DFT results

crystal	symmetry	system	theory	remark	result	measured
Fr<sub>2</sub>CuCl<sub>5</sub> (francium copper chloride)	P4/mmm, No. 123	(001) biaxial strain, ε<sub>∥</sub> = +1.5%, ε<sub>⊥</sub> = 0	r²SCAN	-	average DOS within approximately ±0.2 eV of the Fermi level 0.383 states/eV per atom; near-E<sub>F</sub> spin polarization 62.26 %; total energy per atom referenced to zero strain 0.616 meV per atom; mean biaxial stress (tension positive) 0.329 GPa	-
η-AuSn<sub>4</sub>	Ccce, No. 68	+1.5% [010]/[001] shear strain	GGA-PBEsol	-	average DOS within approximately ±0.2 eV of the Fermi level 0.442 states/eV per atom; shearing stress 0.068 GPa	-
indium gallium aluminum antimonide InGaAl2Sb4	P222, No. 16	+1.12% shear, axes [010] and [100]	GGA-PBEsol	-	average DOS within approximately ±0.2 eV of the Fermi level 0.384 states/eV per atom; total energy per atom referenced to zero strain 0.298 meV per atom; shearing stress 0.326 GPa	-
Co-Fe-Al compound CoFeAl	I4mm, No. 107	-	BEEF-vdW	-	average DOS within approximately ±0.2 eV of the Fermi level 0.660 states/eV per atom; avg. Fermi velocity v<sub>F</sub> 3.481 10⁵ m/s; near-E<sub>F</sub> spin polarization -35.13 %; largest local magnetic moment (spin contribution) 2.300 μB; E<sub>MCA</sub> (positive: easy axis, negative: easy plane) 0.071 meV per atom; E<sub>MCA</sub>/V (easy axis positive) 0.953 MJ/m³	-
CuFeBi	P4/nmm	-	vdW-DF-C09	-	average DOS within approximately ±0.2 eV of the Fermi level 0.392 states/eV per atom; near-E<sub>F</sub> spin polarization -7.73 %; largest local magnetic moment (spin contribution) 2.437 μB	-
FeCoPCl	Pmm2, No. 25	same cell size and shape as FeCoPBr	r²SCAN	-	average DOS within approximately ±0.2 eV of the Fermi level 0.654 states/eV per atom; avg. Fermi velocity v<sub>F</sub> 2.269 10⁵ m/s	-
IrSi	Pm-3m	on the lattice of CoSi	LDA	-	average DOS within approximately ±0.2 eV of the Fermi level 0.890 states/eV per atom; avg. Fermi velocity v<sub>F</sub> 4.080 10⁵ m/s; stiffness matrix element C11 451.6 GPa; stiffness matrix element C12 920.0 GPa; stiffness matrix element C44 304.2 GPa	-
Ta-Mo compound Ta<sub>3</sub>Mo<sub>4</sub>	I4mm, No. 107	-	r²SCAN	-	average DOS within approximately ±0.2 eV of the Fermi level 0.544 states/eV per atom; energy per atom referenced to the I4/mmm structure 49.33 meV per atom	-
La6CoSn2	P-62m	+1.5% biaxial strain in the (0001) plane	v2-sregTM	-	average DOS within approximately ±0.2 eV of the Fermi level 1.387 states/eV per atom	-
1T-TaS2	P-3m1	+2% uniaxial strain along [11-20]	LAK	-	average DOS within approximately ±0.2 eV of the Fermi level 0.511 states/eV per atom; avg. Fermi velocity v<sub>F</sub> 5.345 10⁵ m/s	-
PbSiP<sub>2</sub>	I-42d, No. 122	-	r²SCAN+SOC	-	average DOS within approximately ±0.2 eV of the Fermi level 0.024 states/eV per atom	-
HfZrTiSe<sub>6</sub> (hafnium zirconium titanium selenide)	P312, No. 149	-	LDA	-	average DOS within approximately ±0.2 eV of the Fermi level 0.145 states/eV per atom	-
Ag-Sn compound Ag<sub>4</sub>Sn	C2/m, No. 12	ε<sub>biax</sub> = +3.6% in the (100) plane	rSCAN	-	average DOS within approximately ±0.2 eV of the Fermi level 0.256 states/eV per atom	-
Zr<sub>4</sub>As<sub>3</sub>O	Cmmm, No. 65	-	HSE	-	average DOS within approximately ±0.2 eV of the Fermi level 0.385 states/eV per atom	-
SmCr<sub>2</sub>Si<sub>2</sub> (samarium chromium silicide)	I4/mmm, No. 139	-	GGA-PBEsol	-	average DOS within approximately ±0.2 eV of the Fermi level 2.905 states/eV per atom; largest local magnetic moment (spin contribution) 5.327 μB	-
Mo-Pt compound MoPt<sub>3</sub>	Pmmm, No. 47	-	vdW-DF	-	average DOS within approximately ±0.2 eV of the Fermi level 0.810 states/eV per atom; avg. Fermi velocity v<sub>F</sub> 4.744 10⁵ m/s; energy per atom referenced to the Pmmn structure 20.22 meV per atom	-
Y3CoAl3Si2	P-62m	+3% shear strain between [0001] and [1-100]	LDA	-	average DOS within approximately ±0.2 eV of the Fermi level 0.290 states/eV per atom	-
Mn-Fe-Pd-Pt compound MnFe<sub>4</sub>PdPt<sub>2</sub>	Pmmm, No. 47	same cell size and shape as MnFe<sub>4</sub>PdNi<sub>2</sub>	GGA-PBEsol	doubtful	average DOS within approximately ±0.2 eV of the Fermi level 0.796 states/eV per atom; near-E<sub>F</sub> spin polarization -28.42 %; largest local magnetic moment (spin contribution) 2.541 μB	-
Mn-Pd compound MnPd	P4/mmm, No. 123	-	r²SCAN	not the ground state; doubtful: it relaxed to a cell whose proportions differ from the given one's by over 8%	average DOS within approximately ±0.2 eV of the Fermi level 0.375 states/eV per atom; avg. Fermi velocity v<sub>F</sub> 7.164 10⁵ m/s; near-E<sub>F</sub> spin polarization -22.59 %; largest local magnetic moment (spin contribution) 4.236 μB	MnPd (CuAuI type, P4/mmm): ordered moment = 4.4 μB (for Mn, 298 K, neutron diffraction)
Au3Cu4Si	P4/mmm	at 9 GPa	WC	-	average DOS within approximately ±0.2 eV of the Fermi level 0.296 states/eV per atom	-
Pd-Fe-Ni compound Pd<sub>4</sub>FeNi<sub>4</sub>	I4/mmm, No. 139	-	GGA-PBEsol	-	average DOS within approximately ±0.2 eV of the Fermi level 0.892 states/eV per atom; near-E<sub>F</sub> spin polarization -61.01 %; largest local magnetic moment (spin contribution) 3.018 μB	-
Hf5ZrSe3	R3	-	rVV10	-	average DOS within approximately ±0.2 eV of the Fermi level 0.399 states/eV per atom	-
CdAuP	P63/mmc	-	LDA	-	average DOS within approximately ±0.2 eV of the Fermi level 0.361 states/eV per atom	-
CdZrCu4	F-43m	-	BLYP	-	average DOS within approximately ±0.2 eV of the Fermi level 0.292 states/eV per atom	-